Computed values

Task: estimate the WC result for niobium on the titanium site (site 1 of 2) in Ti4Si3Ge [Pmmm, No. 47] (doped with 25% niobium).
Answer: density of states within about 0.4 eV of the Fermi level 0.597 states/eV per atom

Task: estimate the r²SCAN result for a neutral vacant lanthanum site in rock-salt lanthanum monoarsenide [Fm-3m, No. 225] (32-site supercell).
Answer: density of states within about 0.4 eV of the Fermi level 0.356 states/eV per atom

Task: estimate the LAK result for a neutral oxygen interstitial defect in TiTaWN3 [P3m1, No. 156] (24-site supercell) (remark: doubtful: the average over energy may be far from the value at the Fermi level itself, and can even change the other way).
Answer: density of states within about 0.4 eV of the Fermi level 0.222 states/eV per atom

Task: estimate the rSCAN result for a neutral Zr-on-Fe antisite in C15 ZrFe2 [Fd-3m] (24-atom cell).
Answer: density of states within about 0.4 eV of the Fermi level 0.655 states/eV per atom, spin polarisation near the Fermi level -0.80 %, net spin moment of the cell 24.22 μB and largest spin moment on one atom 2.195 μB

Task: estimate the PBEsol result for a neutral Ba vacancy (site 2 of 2) in RbKBa6 [P-6m2] (24-atom cell).
Answer: density of states within about 0.4 eV of the Fermi level 1.633 states/eV per atom

Task: estimate the PBE result for HfZrTa2Nb2N6 [Cm].
Answer: density of states within about 0.4 eV of the Fermi level 0.324 states/eV per atom and energy of mixing from HfTaNbN3 and ZrTaNbN3 in the Cm structure -0.710 meV/atom

Task: estimate the PBE result for calcium on the yttrium site in yttrium dicarbide [Immm, No. 71] (+1% biaxial strain in the (100) plane, 1/8 doping).
Answer: density of states within about 0.4 eV of the Fermi level 0.258 states/eV per atom

Task: estimate the r²SCAN result for copper on the manganese site in MnFe2NiB2 [Fmm2, No. 42] (1 in every 6 substituted).
Answer: density of states within about 0.4 eV of the Fermi level 0.509 states/eV per atom, spin polarisation near the Fermi level -15.93 %, net spin moment of the cell 40.63 μB and largest spin moment on one atom 2.636 μB

Q: What does r²SCAN give for ScInAlAs3 [P3m1, No. 156]?
A: The density of states within about 0.4 eV of the Fermi level is 0.233 states/eV per atom.

Q: What does PBEsol give for Pt substituting for Ni (8-fold site) in CaCu5-type LaNi5 [P6/mmm] (1 in 30)?
A: The density of states within about 0.4 eV of the Fermi level is 1.073 states/eV per atom, the spin polarisation near the Fermi level is -25.91 %, the net spin moment of the cell is 7.357 μB and the largest spin moment on one atom is 0.337 μB.

Q: What does LDA give for Nb2CN [Imm2]?
A: The density of states within about 0.4 eV of the Fermi level is 0.512 states/eV per atom.

Q: What does PBEsol give for Mo2GaC MAX phase [P63/mmc]?
A: The density of states within about 0.4 eV of the Fermi level is 0.580 states/eV per atom.

Task: estimate the r²SCAN result for zinc on the platinum site in Ir2PtCu2Al3 [Cmm2, No. 35] (1 in every 4 substituted).
Answer: density of states within about 0.4 eV of the Fermi level 0.342 states/eV per atom

Q: What does optB88-vdW give for oxygen on the nitrogen site (site 3 of 3) in HfZr4N5 [R-3m, No. 166] (doped with 20% oxygen)?
A: The density of states within about 0.4 eV of the Fermi level is 0.345 states/eV per atom.

Task: estimate the PBEsol result for a neutral vacant platinum site in Pt2Si3 [P6_3/mmc, No. 194] (30-site supercell).
Answer: density of states within about 0.4 eV of the Fermi level 0.258 states/eV per atom

Q: What does r²SCAN give for CaZn2Sb2 [P-3m1]?
A: The density of states within about 0.4 eV of the Fermi level is 0.030 states/eV per atom.